First-principles data

crystal & symmetry & case & functional & remark & result \\
\hline
wurtzite gallium mononitride & P6₃mc, hexagonal & (Li(Ga)–O(N)) defect complex, charge 0, spin 1/2, about Cs symmetry, nucleus: N with 4 Ga at 1.95 Å, 3.0 Å from the atom with the most spin & HSE06 & - & principal ¹⁴N hyperfine value (smallest in size) 1.12 MHz; principal ¹⁴N hyperfine value (middle in size) 1.17 MHz; principal ¹⁴N hyperfine value (largest in size) 8.99 MHz; core-polarization part of the isotropic ¹⁴N hyperfine coupling -2.52 MHz \\
O_i in low-density a-InGaZnO₄ (ρ = 5.24 g/cm³) & - & site hosting a peroxide anion at net defect charge 0, cation–O distances 1.89 Å (Ga) and 2.11 Å (Zn) for one atom, 1.93 Å (Ga) and 2.18 Å (Zn) for the other & HSE06 (relaxed in HSE06) & a learned potential made the glass; not checked against measurements, and a related check on crystals missed; one site in one model; includes a lasting rearrangement of the glass; a lower form of another sort isn't counted & transition level below conduction band (-1/-2) 2.01 eV; transition level above valence band (-1/-2) 0.53 eV \\
4H-carborundum & - & (Si(C)–Si(C)) defect complex, 4H polytype, charge +1, spin 1/2, on the hexagonal site of C and the hexagonal site of C, about Cs symmetry, nucleus: Si with 4 Si at 2.17 to 2.22 Å, part of the defect and with the most spin, mean of 2 alike & DD-PBE0 on HSE06 geometries & the isotropic part lacks core polarization & isotropic ²⁹Si hyperfine coupling a -26.2 MHz; axial ²⁹Si hyperfine coupling b (A∥ = a + 2b) -26.8 MHz \\
the aqueous cleavage of the Ge-Si bond of GeH3-SiH3 (a cluster model of SiGe) by HF with H3O⁺ & - & 3 further explicit waters, etchant at 1 mol/L, its parts already together, direct path with no adduct & ωB97M-V/SMD//B3LYP-D4 & this method missed its lab check & Gibbs energy of the reactant complex relative to the separated reactants (25 °C) 31.6 kJ/mol; Gibbs energy of the transition state relative to the separated reactants (Ge-F forms, Ge-Si breaks and 3 H transfers, 25 °C) 190.7 kJ/mol; Gibbs energy of the product complex relative to the separated reactants (25 °C) 0.8 kJ/mol \\
gas-phase ion-pair formation e⁻ + Ni(allyl)(hfac) → Ni(allyl)⁺ + hfac⁻ + e⁻ & - & hfac: hexafluoroacetylacetonato & r²SCAN-D4//ωB97X-D3(BJ) & not checked against measurements & thermochemical threshold energy at 0 K 7.92 eV \\
initially unpassivated tungsten (100) surface with fluorine adsorbed to an areal density of 15.0 atoms/nm² & - & removal of one surface atom as W(g), surface unit cell of 0.80 nm² & RPBE//r²SCAN+rVV10 & not checked against measurements; an upper bound; r2SCAN+rVV10's magnetism here may be an artefact & removal energy (at the easiest site found, with any ligands taken from the surface) 9.56 eV \\
aqueous [Co(NO3)(OH)(H2O)4]⁺ & - & octahedral, singlet, ligand bound by 1 O; ligand, in any protonation state: nitrate & ωB97M-V/SMD//B3LYP-D4 with no outer waters & a closed shell was kept, though an open one is lower & intrinsic atomic orbital charge on Co 1.48 e; intrinsic atomic orbital charge on the NO3 ligand -0.69 e; mean intrinsic atomic orbital charge per water ligand 0.19 e; intrinsic atomic orbital charge on the hydroxide ligand -0.54 e; intrinsic atomic orbital charge on the most positive H 0.450 e \\
α-cristobalite SiO2(101) with 4.9 F per nm², then modified (O replaced by 2 F: 0.6 per nm²) & - & recoil ejection of Si from the surface, kick along the outward normal to the Si atom and not to its ligands, which has 2 Si-O and 2 Si-F bonds to the surface or its ligands and lies 1.00 Å below the highest atom, 1.63 nm² cell at 0 K, one trajectory after a recoil of 20.26 eV & r²SCAN molecular dynamics & - & gain in potential energy (at 11.41 fs) 8.55 eV; gain in potential energy (at 25.78 fs) 14.35 eV; gain in potential energy (at 42.79 fs) 16.11 eV; gain in potential energy (at 61.05 fs) 16.71 eV; gain in potential energy (at 80.34 fs) 14.46 eV \\
CH₃CH₂O/Ru(0001) precovered with cod at a density of 1.3 nm⁻² & - & 1.59 nm² cell, cod: 1,5-cyclooctadiene & r²SCAN+rVV10//rev-vdW-DF2 & the same calculation in rev-vdW-DF2 missed its lab check on clean surfaces & formation energy (against CH4(g), H2O(g) and H2(g)) 0.92 eV \\
the gas-phase oxidative addition Rh(hfac)(CO) + N2H4 → Rh(hfac)(NH2)2(CO) & - & hfac: hexafluoroacetylacetonate & PW6B95-D3(BJ)//ωB97X-D3(BJ) & the same calculation in ωB97M-V missed its lab check on activation energies; spin-contaminated & activation enthalpy at 298 K (from separated reactants, singlet path) 24.3 kJ/mol \\
an O vacancy near the interface of amorphous HfO2 on monolayer WS2 & - & 3.2 Å into the amorphous HfO2 from interface 1, total charge 0, reaction: among the atoms of the O vacancy + H2, a step that breaks Hf-H and forms Hf-H & RPBE & one path at one site in one model; not checked against measurements & energy of the final state relative to the neutral site alone and H2 in the gas -1.17 eV \\
gas-phase dissociative ionization e⁻ + RhCp(N2) → Rh(N2)⁺ + Cp + 2 e⁻ & - & - & CCSD(T)//ωB97X-D3(BJ) & not checked against measurements; a large triples correction; a ground state's spin is unsure & thermochemical threshold energy at 0 K 10.66 eV \\